Computed values

CsLiHgSe2 in Cmme, In substituting for Hg, 1 in 6; HSE06 (remark: doubtful: it includes the strain energy of another functional's geometry); substitutional energy: 0.95 eV
monoclinic Ga4HgSb4Se in Cm, Te_Sb (site 4 of 4), 1/12 substitution; HSE06 (remark: doubtful: it includes the strain energy of another functional's geometry); substitutional energy: 0.46 eV
C14 Laves phase ScTc2 in P63/mmc, Mg substituting for Sc, 1 in 12; SCAN+rVV10 (remark: doubtful: it includes the strain energy of another functional's geometry); substitutional energy: 1.09 eV
tetragonal Zn2AgZr in P4/mmm, W_Zr, 1/8 substitution; HSE06 (remark: doubtful: it includes the strain energy of another functional's geometry); substitutional energy: 1.48 eV